Computed values

With DFT-PBE, we obtain for MgCdO2 (space group P4/mmm) (remark: doubtful: it includes the strain energy of another functional's geometry) an energy of mixing from MgO and CdO in the Fm-3m structure of 140.2 meV/atom.